Calculated properties

Within r2SCAN+rVV10, the SrO-terminated (001) surface of tetragonal SrTiO3, bare before adsorbing 5.0 HF per nm² (1.21 nm² surface cell) (remark: a rebuilt layer, which a real surface needn't reach) is found to have a number of broken back bonds per cell of 7.